[LAK] Ti2Ni7 in C2/m (remark: doubtful: it includes the strain energy of another functional's geometry): formation energy from the elements = -0.18 eV atom⁻¹
[PET-OMAD-S (machine-learned potential)] Pd4CuIn in C2/m: formation energy from the elements = -0.30 eV atom⁻¹
[GGA-PBEsol] tetragonal InCuFe₂Se₄ in I-42m: formation energy from the elements = -0.20 eV atom⁻¹
[HSE] hexagonal Y₂Ir₆Al₃B in P-6m2: formation energy from the elements = -0.88 eV atom⁻¹
[vdW-DF3-opt1] WZrS4 in Cmm2: formation energy from the elements = -1.16 eV atom⁻¹
[r²SCAN] monoclinic NbPt₂Se₄STe in Cm: formation energy from the elements = -0.52 eV atom⁻¹
[PET-OMat-S (machine-learned potential)] orthorhombic TiTaCo₅Pt in Pmm2: formation energy from the elements = -0.37 eV atom⁻¹
[r2SCAN+rVV10] tetragonal LaNiCoSn₂ in P4/nmm (remark: doubtful: it includes the strain energy of another functional's geometry): formation energy from the elements = -0.49 eV atom⁻¹
[RPA@r2SCAN] tetragonal Nb₃In in P4/mmm: formation energy from the elements = -0.07 eV atom⁻¹
[OFR2] monoclinic Bi₄As₃Se in Pm: formation energy from the elements = -0.07 eV atom⁻¹
[GGA-PBEsol] monoclinic Ba₄PtLi in C2/m: formation energy from the elements = -0.24 eV atom⁻¹
[r²SCAN] tetragonal Au₃CuS₂ in I4₁/amd: formation energy from the elements = -0.08 eV atom⁻¹
[GGA-PBEsol] trigonal AgLaPt₂Al₂ in P-3m1: formation energy from the elements = -0.87 eV atom⁻¹
[SCAN] TaPt7 in C2/m: formation energy from the elements = -0.48 eV atom⁻¹
[rMS-RPBEl] Ag7AuGa2Sb in Cm (remark: doubtful: it includes the strain energy of another functional's geometry): formation energy from the elements = -0.04 eV atom⁻¹
[RPA@PBEsol] trigonal Co₃Pd₂Ge₃ in P3m1 (remark: doubtful: it includes the strain energy of another functional's geometry): formation energy from the elements = 0.01 eV atom⁻¹